Simulation summary

formula, system, method, remark, result
clean (10-10) facet of AlN, "ordered monolayer of the phosphonic acid C12H27O3P (R-PO(OH)2 → RPO3H* + H*, R = dodecyl, H* on a surface anion), areal density 2.59 nm⁻², 2-molecule supercell", optB88-vdW on rev-vdW-DF2 geometries, "this kind of calculation missed its lab check; such changes were mostly too negative; protons moved, so the layer isn't quite the equation's product", "work function shift ΔΦ on coating (vacuum-level step, excluding band bending) 1.14 eV"
H-capped Si(110) (every first-layer Si bearing a single H), "ordered monolayer of the alkyne C6H10 (Si-H* + R-C≡CH → Si-CH=CHR*, R = butyl), areal density 4.79 nm⁻², 2-molecule supercell", optB88-vdW on rev-vdW-DF2 geometries, this kind of calculation missed its lab check; such changes were mostly too negative, "work function shift ΔΦ on coating (vacuum-level step, excluding band bending) -1.08 eV"
bare Ag(111), "ordered monolayer of the phosphonic acid C2H7O3P (R-PO(OH)2 → RPO3H* + ½ H2, R = ethyl), 3.97 molecules per nm², 2 per cell", rev-vdW-DF2, this kind of calculation missed its lab check; such changes were mostly too negative, work function difference (coated minus uncoated) -0.65 eV
uncovered (110) surface of TiO2 with the rutile structure, "ordered monolayer of the carboxylic acid C13H23F3O2 (R-COOH → RCOO* + H*, R = 12,12,12-trifluorododecyl, H* on a surface anion), areal density 3.49 nm⁻², 2-molecule supercell", rev-vdW-DF2, this kind of calculation missed its lab check; sensitive to the slab's thickness; such changes were mostly too negative, "work function shift ΔΦ on coating (vacuum-level step, excluding band bending) -0.63 eV"
bare Au(111), "ordered monolayer of the thiol C11H22S (R-SH → RS* + ½ H2, R = undec-10-enyl), 4.58 molecules per nm², 1 per cell", r²SCAN+rVV10 on rev-vdW-DF2 geometries, this kind of calculation missed its lab check; without the metal adatoms that real thiolates bind; such changes were mostly too negative; without the herringbone reconstruction, work function difference (coated minus uncoated) -1.13 eV
hydroxylated m-HfO2 (001) facet with 7.6 bridging OH groups per nm², "ordered monolayer of the aminosilane C16H37NSi (O-H* + R-SiMe2(NMe2) → O-SiMe2R* + HNMe2, R = dodecyl), areal density 2.53 nm⁻², 2-molecule supercell", r²SCAN+rVV10 on rev-vdW-DF2 geometries, this kind of calculation missed its lab check; such changes were mostly too negative, "work function shift ΔΦ on coating (vacuum-level step, excluding band bending) -0.32 eV"
"wurtzite ZnO, clean (10-10) surface", "ordered monolayer of the carboxylic acid C12H22O2 (R-COOH → RCOO* + H*, R = undec-10-enyl, H* on a surface anion), areal density 4.47 nm⁻², 3-molecule supercell", rev-vdW-DF2, this kind of calculation missed its lab check; such changes were mostly too negative, "work function shift ΔΦ on coating (vacuum-level step, excluding band bending) -0.34 eV"
bare hexagonal La2O3(0001), "ordered monolayer of the sulfonic acid C10H5F17O3S (R-SO3H → RSO3* + H*, R = 1H,1H,2H,2H-perfluorodecyl, H* on a surface anion), 2.49 molecules per nm², 1 per cell", rev-vdW-DF2, this kind of calculation missed its lab check; such changes were mostly too negative; includes a rearrangement of the surface, "work function shift ΔΦ on coating (vacuum-level step, excluding band bending) -0.35 eV"
"bare tetragonal SrTiO3(001), SrO-ended", "ordered monolayer of the carboxylic acid C5H10O2 (R-COOH → RCOO* + H*, R = butyl, H* on a surface anion), areal density 3.3 nm⁻², 1-molecule supercell", rev-vdW-DF2, this kind of calculation missed its lab check; such changes were mostly too negative, "work function shift ΔΦ on coating (vacuum-level step, excluding band bending) 1.51 eV"
clean iridium (111) surface, "ordered monolayer of the sulfonic acid C12H26O3S (R-SO3H → RSO3* + ½ H2, R = dodecyl), areal density 4.49 nm⁻², 2-molecule supercell", optB88-vdW on rev-vdW-DF2 geometries, this kind of calculation missed its lab check; such changes were mostly too negative; noisy by about 0.05 eV, work function difference (coated minus uncoated) -1.93 eV
uncovered (110) surface of SnO2 with the rutile structure, "ordered monolayer of the thiol C7H8S (R-SH → RS* + H*, R = benzyl, H* on a surface anion), areal density 4.66 nm⁻², 2-molecule supercell", r²SCAN+rVV10 on rev-vdW-DF2 geometries, "this kind of calculation missed its lab check; sensitive to the slab's thickness; such changes were mostly too negative; may be far off, as the layer closes the slab's gap", "work function shift ΔΦ on coating (vacuum-level step, excluding band bending) -2.40 eV"
clean (10-10) facet of GaN, "ordered monolayer of the thiol C11H22S (R-SH → RS* + H*, R = undec-10-enyl, H* on a surface anion), areal density 3.04 nm⁻², 1-molecule supercell", r²SCAN+rVV10 on rev-vdW-DF2 geometries, this kind of calculation missed its lab check; such changes were mostly too negative, "work function shift ΔΦ on coating (vacuum-level step, excluding band bending) 0.07 eV"
clean (110) facet of RuAl, "ordered monolayer of the carboxylic acid C7H5F9O2 (R-COOH → RCOO* + ½ H2, R = 1H,1H,2H,2H-perfluorohexyl), areal density 3.19 nm⁻², 2-molecule supercell", BEEF-vdW on rev-vdW-DF2 geometries, this kind of calculation missed its lab check; r2SCAN+rVV10's magnetism here may be an artefact; such changes were mostly too negative, work function difference (coated minus uncoated) 0.98 eV
clean nickel (111) surface, "ordered monolayer of the thiol C18H38S (R-SH → RS* + ½ H2, R = octadecyl), areal density 5.5 nm⁻², 2-molecule supercell", r²SCAN+rVV10 on rev-vdW-DF2 geometries, this kind of calculation missed its lab check; such changes were mostly too negative, work function difference (coated minus uncoated) -1.68 eV
adsorbate-free α-Al2O3(1-102), "ordered monolayer of the phosphonic acid C4H11O3P (R-PO(OH)2 → RPO3H* + H*, R = butyl, H* on a surface anion), areal density 4.11 nm⁻², 1-molecule supercell", rev-vdW-DF2, this kind of calculation missed its lab check; such changes were mostly too negative, "work function shift ΔΦ on coating (vacuum-level step, excluding band bending) -1.19 eV"
bare monoclinic ZrO2(001), "ordered monolayer of the amine C12H27N (R-NH2 → RNH2*, R = dodecyl), 3.73 molecules per nm², 1 per cell", r²SCAN+rVV10 on rev-vdW-DF2 geometries, this kind of calculation missed its lab check; such changes were mostly too negative; the surface may rebuild to a lower form, "work function shift ΔΦ on coating (vacuum-level step, excluding band bending) -2.34 eV"
bare Al(111), "ordered monolayer of the thiol C4H10S (R-SH → RS* + ½ H2, R = butyl), 4.15 molecules per nm², 2 per cell", r²SCAN+rVV10 on rev-vdW-DF2 geometries, this kind of calculation missed its lab check; such changes were mostly too negative; a thicker slab binds a little more weakly, work function difference (coated minus uncoated) -0.93 eV
clean copper (110) surface, "ordered monolayer of the amine C10H6F17N (R-NH2 → RNH2*, R = 1H,1H,2H,2H-perfluorodecyl), areal density 3.19 nm⁻², 2-molecule supercell", optB88-vdW on rev-vdW-DF2 geometries, this kind of calculation missed its lab check; such changes were mostly too negative; noisy by about 0.05 eV; a thicker slab binds a little more weakly, work function difference (coated minus uncoated) -1.11 eV
bare Ga2O3(010) in its β phase, "ordered monolayer of the phosphonic acid C18H39O3P (R-PO(OH)2 → RPO3H* + H*, R = octadecyl, H* on a surface anion), areal density 1.46 nm⁻², 1-molecule supercell", BEEF-vdW on rev-vdW-DF2 geometries, "this kind of calculation missed its lab check; such changes were mostly too negative; protons moved, so the layer isn't quite the equation's product", "work function shift ΔΦ on coating (vacuum-level step, excluding band bending) -0.31 eV"
clean (110) facet of RuO2, "ordered monolayer of the amine C4H11N (R-NH2 → RNH2*, R = butyl), areal density 3.4 nm⁻², 2-molecule supercell", BEEF-vdW on rev-vdW-DF2 geometries, "this kind of calculation missed its lab check; r2SCAN+rVV10's magnetism here may be an artefact; such changes were mostly too negative; without spin, though the layer may be magnetic", work function difference (coated minus uncoated) -1.94 eV
clean rhodium (111) surface, "ordered monolayer of the phosphonic acid C6H2F5O3P (R-PO(OH)2 → RPO3H* + ½ H2, R = pentafluorophenyl), areal density 4.02 nm⁻², 2-molecule supercell", rev-vdW-DF2, this kind of calculation missed its lab check; such changes were mostly too negative, work function difference (coated minus uncoated) -0.41 eV
clean tantalum (110) surface, "ordered monolayer of the phosphonic acid C2H7O3P (R-PO(OH)2 → RPO3H* + ½ H2, R = ethyl), areal density 4.35 nm⁻², 1-molecule supercell", optB88-vdW on rev-vdW-DF2 geometries, this kind of calculation missed its lab check; such changes were mostly too negative; noisy by about 0.05 eV, work function difference (coated minus uncoated) -2.53 eV
bare Mo2N(001) in its β phase, "ordered monolayer of the amine C4H11N (R-NH2 → RNH2*, R = butyl), areal density 3.69 nm⁻², 2-molecule supercell", rev-vdW-DF2, this kind of calculation missed its lab check; r2SCAN+rVV10's magnetism here may be an artefact; such changes were mostly too negative, work function difference (coated minus uncoated) -2.08 eV
clean titanium (0001) surface, "ordered monolayer of the thiol C18H38S (R-SH → RS* + ½ H2, R = octadecyl), areal density 5.39 nm⁻², 2-molecule supercell", BEEF-vdW on rev-vdW-DF2 geometries, "this kind of calculation missed its lab check; r2SCAN+rVV10's magnetism here may be an artefact; such changes were mostly too negative; without spin, though the layer may be magnetic", work function difference (coated minus uncoated) -2.02 eV
clean (100) facet of TiN, "ordered monolayer of the sulfonic acid C18H38O3S (R-SO3H → RSO3* + ½ H2, R = octadecyl), areal density 3.74 nm⁻², 1-molecule supercell", rev-vdW-DF2, this kind of calculation missed its lab check; such changes were mostly too negative, work function difference (coated minus uncoated) 1.06 eV